With one-shot HSE06 on r²SCAN+rVV10 orbitals and geometries, we obtain for a slab model of the orthorhombic Pca21 HfO₂ (101) surface (free-standing, 8 cation layers) (polar axis along c, 4 H₂O adsorbed on each surface and 1 H⁺ transferred from the positive to the negative surface per 36 Å² cell) (remark: not checked against measurements; some molecules are loosely bound and turn easily; sensitive to the arrangement of H; the k-mesh can miss a band edge) an ionisation potential at the positive polar surface of 7.30 eV, an ionization potential (IP) of the negative polar face of 5.70 eV, an electron affinity χ of the positively poled surface of 2.26 eV, an E_vac − E_CBM at the negative polar face of 0.66 eV and a calculated bandgap energy (counting any surface states) of 5.04 eV.
Calculations on a slab model of the orthorhombic Pca21 Hf₀.₅Zr₀.₅O₂ (101) surface (free-standing, 8 cation layers) (spontaneous polarization along c, Hf/Zr/Hf/Zr plane sequence, top and bottom surfaces each with 1 H₂O added per 37 Å²) with r²SCAN+rVV10 (remark: the same calculation in HSE06 missed its lab check; it may have no barrier to the lower form; sensitive to the arrangement of H; only metastable; the k-mesh can miss a band edge) yield an ionisation potential from the bulk valence band maximum at the positively polarised face of 5.98 eV and an ionisation energy from the bulk band edge (polarisation's negative face) of 7.88 eV.
With one-shot HSE06 on r²SCAN+rVV10 orbitals and geometries, we obtain for a free-standing (112) film of 6 cation layers cut from tetragonal (P42/nmc) ZrO2 (indexed on a 3.6 × 3.6 × 5.2 Å cell, bare, held to its symmetry) (remark: not checked against measurements; keeps its phase only while its symmetry is held; the k-mesh can miss a band edge) an IP (average of both sides) of 6.30 eV, an EA (average of both surfaces) of 1.19 eV and a calculated bandgap energy (counting any surface states) of 5.11 eV.